Computed values

Y₂Pt₄Ga₃ [Cmce] by r2SCAN => absorptive part of the interband relative permittivity at 3 eV 12, absorptive part of the interband relative permittivity at 5 eV 7.6
MgZr₂In₂ [P4/mbm] by r2SCAN => absorptive part of the interband relative permittivity at 0.5 eV 48, absorptive part of the interband relative permittivity at 0.75 eV 43, absorptive part of the interband relative permittivity at 1 eV 38, absorptive part of the interband relative permittivity at 1.25 eV 31, absorptive part of the interband relative permittivity at 1.5 eV 27, absorptive part of the interband relative permittivity at 2 eV 15